Compound, System, Theory, Remark, Result
the aqueous cleavage of the Ti-N bond of Ti(OH)3-NHTi(OH)3 (a cluster model of the oxidised surface of a nitride of Ti) by Cl⁻, "3 further explicit waters, etchant at 1 mol/L, a path on which the metal first binds the new group", LC-ωPBE-D3(BJ)/SMD//B3LYP-D4, "this method missed its lab check; the change with temperature is unreliable; a lower path may exist; the metal has fewer neighbors than in many solids, so may react far more easily than its film; the metal may hold too few waters; ωB97M-V's barriers on metals are below measured ones; forms with a further bridge, which can be much lower, were left out", log10 of the per-bond transition state theory rate in s⁻¹ at 80 °C in 1 M etchant -4.7
"the aqueous cleavage of the Si-N bond of SiH-NH at a corner of the cage Si4(NH)6, whose other corners bear H (a cluster model of silicon nitride) by acid hydrolysis with H3O⁺", "3 further explicit waters, etchant at 1 mol/L, associative path", ωB97M-V/C-PCM//B3LYP-D4, "this method missed its lab check; the change with temperature is unreliable; rough, as its top isn't a saddle; ωB97M-V's Si-N barriers are far below those from measured etch rates", log10 of the per-bond transition state theory rate in s⁻¹ at 80 °C in 1 M etchant 11.1; log10 of the per-bond transition state theory rate in s⁻¹ at 160 °C in 1 M etchant 10.1
aqueous oxidation of the Si-Si bond of Si(SiH3)(NH2)(OH)-SiH3 (a cluster model of silicon with nitrogen) by H2O2, "reactants plus 3 explicit H2O, etchant conc. 1 M, multistep oxidative route", LC-ωPBE-D3(BJ)/SMD//B3LYP-D4, this method missed its lab check; the change with temperature is unreliable, log10 of the per-bond transition state theory rate in s⁻¹ at 80 °C in 1 M etchant 0.1
aqueous Ga-As scission with H2SO4 as the etching species (Ga(OH)2(H2O)-AsH2 cluster for GaAs), "3 extra explicit H2O, [preassociated etchant] = 1 M, via initial coordination of the entering group to the metal", PBE0-D3(BJ)/SMD//B3LYP-D4, "this method missed its lab check; the change with temperature is unreliable; the metal has fewer neighbors than in many solids, so may react far more easily than its film; the metal may hold too few waters; ωB97M-V's barriers on metals are below measured ones", log10(k_Eyring/s⁻¹) per bond at 80 °C with 1 mol/L pre-associated etchant 3.1; log10(k_Eyring/s⁻¹) per bond at 160 °C with 1 mol/L pre-associated etchant 4.8
aqueous cleavage of the Si-H bond of Si(SiH3)3-H (a cluster model of silicon) by F⁻ with NH4⁺, "3 extra explicit H2O, [preassociated etchant] = 1 M, associative mechanism", r²SCAN-D4/SMD//B3LYP-D4, this method missed its lab check; the change with temperature is unreliable, log10(k_Eyring/s⁻¹) per bond at 80 °C with 1 mol/L pre-associated etchant -1.6
aqueous oxidation of the Si-Si bond of Si(BH3⁻)(SiH3)(OH)-SiH3 (a cluster model of silicon with boron) by H2O2, "microsolvated by 3 additional waters, 1 mol/L etchant, concerted oxidation", PBE0-D3(BJ)/SMD//B3LYP-D4, this method missed its lab check; the change with temperature is unreliable, log10 of the per-bond transition state theory rate in s⁻¹ at 80 °C in 1 M etchant -5.1
oxidation of the Si–H bond in the silicon cluster model Si(SiH3)(OH)2–H by aqueous H2O2, "reactants plus 3 explicit H2O, etchant conc. 1 M, multistep oxidative route", DLPNO-CCSD(T)/CBS//B3LYP-D4 plus ωB97M-V/SMD solvation, this method missed its lab check; the change with temperature is unreliable, log10 of the per-bond transition state theory rate in s⁻¹ at 80 °C in 1 M etchant -6.8
cleavage of the Si–O bond by aqueous F⁻ in the Si(OSiH3)(OH)2-OH cluster model of SiO2, "explicit solvation by 3 further H2O, 1 mol dm⁻³ etchant, by an associative mechanism", r²SCAN-D4/SMD//B3LYP-D4, this method missed its lab check; the change with temperature is unreliable, log10 of the per-bond transition state theory rate in s⁻¹ at 80 °C in 1 M etchant 1.2
"the aqueous cleavage of the Si-O bond of SiH-O at a corner of the cage Si4O6, whose other corners bear H (a cluster model of hydrogen silsesquioxane) by water", "3 further explicit waters, in pure water, associative path", ωB97M-V/C-PCM//B3LYP-D4, this method missed its lab check; the change with temperature is unreliable, log10 of the pseudo-first-order Eyring rate constant per bond in s⁻¹ at 80 °C in pure water 1.8; log10 of the pseudo-first-order Eyring rate constant per bond in s⁻¹ at 160 °C in pure water 2.3
aqueous Si-O scission with HF2⁻ as the etching species (Si(OSiH3)(OH)2-OSiH3 cluster for SiO2), "explicit solvation by 3 further H2O, 1 mol dm⁻³ etchant, by an associative mechanism", r²SCAN-D4/SMD//B3LYP-D4, this method missed its lab check; the change with temperature is unreliable, log10 of the per-bond transition state theory rate in s⁻¹ at 80 °C in 1 M etchant 5.6
aqueous cleavage of the Si-N bond of Si(OH)3-NHSiH3 (a cluster model of silicon nitride) by HO2⁻ (keeping its O-O bond), "explicit solvation by 3 further H2O, 1 mol dm⁻³ etchant, by an associative mechanism", ωB97M-V/C-PCM//B3LYP-D4, this method missed its lab check; the change with temperature is unreliable; ωB97M-V's Si-N barriers are far below those from measured etch rates, log10 of the per-bond transition state theory rate in s⁻¹ at 80 °C in 1 M etchant 4.4
aqueous oxidation of the Si-Si bond of SiH(OSiH3)2-SiH3 (a cluster model of silicon's native oxide) by peracetic acid, "reactants plus 3 explicit H2O, etchant conc. 1 M, multistep oxidative route", PBE0-D3(BJ)/SMD//B3LYP-D4, this method missed its lab check; the change with temperature is unreliable, log10 of the per-bond transition state theory rate in s⁻¹ at 80 °C in 1 M etchant 0.5
the aqueous oxidation of the Ge-H bond of Ge(GeH3)2(OH)-H (a cluster model of germanium) by HO2⁻, "3 further explicit waters, etchant at 1 mol/L, one-step oxidation", LC-ωPBE-D3(BJ)/SMD//B3LYP-D4, "this method missed its lab check; the change with temperature is unreliable; B3LYP-D4 and ωB97M-V disagree, so the saddle may be misplaced; ωB97M-V's barriers for Ge and SiGe are far above those from measured etch rates", log10 of the per-bond transition state theory rate in s⁻¹ at 80 °C in 1 M etchant -11.1
breaking of the Si-N bond of the SiN_x model cluster Si(NHSiH3)3-NH2 by the H3PO4/H3O⁺ pair in water, "3 extra explicit H2O, [preassociated etchant] = 1 M, associative mechanism", PBE0-D3(BJ)/SMD//B3LYP-D4, this method missed its lab check; the change with temperature is unreliable; ωB97M-V's Si-N barriers are far below those from measured etch rates, log10(k_Eyring/s⁻¹) per bond at 80 °C with 1 mol/L pre-associated etchant 10.4; log10(k_Eyring/s⁻¹) per bond at 160 °C with 1 mol/L pre-associated etchant 11.0
aqueous Si-N scission with HF as the etching species (Si(NH2)3-NHSi(CH3)3 cluster for SiCN), "explicit solvation by 3 further H2O, 1 mol dm⁻³ etchant, by an associative mechanism", r²SCAN-D4/SMD//B3LYP-D4, "this method missed its lab check; the change with temperature is unreliable; probably overstates the barrier, as another protonated group would leave first; ωB97M-V's Si-N barriers are far below those from measured etch rates", log10 of the per-bond transition state theory rate in s⁻¹ at 80 °C in 1 M etchant 6.2
"Si–Si bond-breaking reaction of NH4⁺/F⁻ with SiH(SiH3)2-SiH3, a cluster model for silicon, in water", "3 extra explicit H2O, [preassociated etchant] = 1 M, associative mechanism", PBE0-D3(BJ)/SMD//B3LYP-D4, this method missed its lab check; the change with temperature is unreliable, log10(k_Eyring/s⁻¹) per bond at 80 °C with 1 mol/L pre-associated etchant -8.0
H3O⁺-promoted hydrolysis of the Si–N bond of the Si3N4 model cluster Si(NH2)3-NHSiH3 in water, "explicit solvation by 3 further H2O, 1 mol dm⁻³ etchant, by an associative mechanism", LC-ωPBE-D3(BJ)/SMD//B3LYP-D4, "this method missed its lab check; the change with temperature is unreliable; probably overstates the barrier, as another protonated group would leave first; another path, with a much lower barrier, may be taken instead; ωB97M-V's Si-N barriers are far below those from measured etch rates", log10 of the per-bond transition state theory rate in s⁻¹ at 80 °C in 1 M etchant 4.3; log10 of the per-bond transition state theory rate in s⁻¹ at 160 °C in 1 M etchant 5.7
aqueous Ge-Si scission with HF as the etching species (Ge(OH)2F-SiH3 cluster for SiGe), "explicit solvation by 3 further H2O, 1 mol dm⁻³ etchant, by an associative mechanism", r²SCAN-D4/SMD//B3LYP-D4, this method missed its lab check; the change with temperature is unreliable; ωB97M-V's barriers for Ge and SiGe are far above those from measured etch rates, log10 of the per-bond transition state theory rate in s⁻¹ at 80 °C in 1 M etchant -12.9
"zinc–oxygen bond breaking in Zn(OH)(H2O)2–OZn(OH)(H2O)2 on reaction with HCl in water (cluster model of an oxide of indium, gallium, zinc or tin, for example IGZO or ITO)", "3 extra explicit H2O, [preassociated etchant] = 1 M, via initial coordination of the entering group to the metal", ωB97M-V/C-PCM//B3LYP-D4, "this method missed its lab check; the change with temperature is unreliable; the metal has fewer neighbors than in many solids, so may react far more easily than its film; the metal may hold too few waters; ωB97M-V's barriers on metals are below measured ones; forms with a further bridge, which can be much lower, were left out", log10(k_Eyring/s⁻¹) per bond at 80 °C with 1 mol/L pre-associated etchant 6.5
aqueous Si-O scission with OH⁻ as the etching species (Si(OH)2F-OSiH3 cluster for SiO2), "explicit solvation by 2 further H2O, 1 mol dm⁻³ etchant, by an associative mechanism", ωB97M-V/C-PCM//B3LYP-D4, this method missed its lab check; the change with temperature is unreliable, log10 of the per-bond transition state theory rate in s⁻¹ at 80 °C in 1 M etchant 5.1
oxidation of the silicon–hydrogen bond of SiF3-H with H2O2 in aqueous medium, "reactants plus 3 explicit H2O, etchant conc. 1 M, multistep oxidative route", LC-ωPBE-D3(BJ)/SMD//B3LYP-D4, this method missed its lab check; the change with temperature is unreliable, log10 of the per-bond transition state theory rate in s⁻¹ at 80 °C in 1 M etchant -2.3
aqueous Ga-O scission with H2SO4 as the etching species (Ga(OH)2(H2O)-OGa(OH)2(H2O) cluster for Ga2O3), "3 extra explicit H2O, [preassociated etchant] = 1 M, via initial coordination of the entering group to the metal", ωB97M-V/C-PCM//B3LYP-D4, "this method missed its lab check; the change with temperature is unreliable; the metal has fewer neighbors than in many solids, so may react far more easily than its film; the metal may hold too few waters; ωB97M-V's barriers on metals are below measured ones; forms with a further bridge, which can be much lower, were left out", log10(k_Eyring/s⁻¹) per bond at 80 °C with 1 mol/L pre-associated etchant 2.8; log10(k_Eyring/s⁻¹) per bond at 160 °C with 1 mol/L pre-associated etchant 4.6
aqueous Ge-Si scission with HF2⁻ as the etching species (GeH3-SiH3 cluster for SiGe), "direct mechanism with no adduct intermediate, 3 additional explicit waters, etchant concentration 1 mol/L", r²SCAN-D4/SMD//B3LYP-D4, this method missed its lab check; the change with temperature is unreliable; ωB97M-V's barriers for Ge and SiGe are far above those from measured etch rates, log10 of the per-bond transition state theory rate in s⁻¹ at 80 °C in 1 M etchant -11.9
Si–Ge bond oxidation in SiH2(OH)-GeH3 (SiGe cluster model) by aqueous H2O2, "reactants plus 3 explicit H2O, etchant conc. 1 M, multistep oxidative route", LC-ωPBE-D3(BJ)/SMD//B3LYP-D4, this method missed its lab check; the change with temperature is unreliable; ωB97M-V's barriers for Ge and SiGe are far above those from measured etch rates, log10 of the per-bond transition state theory rate in s⁻¹ at 80 °C in 1 M etchant -4.6